La16Bi16O47Se [P1] / B3LYP / calculated band gap 4.23 eV
La3MgBi5 [P63/mcm], (11-20) surface / r²SCAN+rVV10 / surface energy 0.73 J/m2